Computed values

Mg2Pt5Sb in Pbam, neutral vacancy on the antimony sublattice, 32-atom supercell, referenced to the pure elements; MACE-MPA-0 (machine-learned potential); defect formation energy 1.92 eV